## KLi2NbS4 (I-42m)
DFT-HSE06 results
computed min. direct gap: 3.03 eV

## inverse perovskite Sc3InN
DFT-r2SCAN results
E_form: -1.27 eV per atom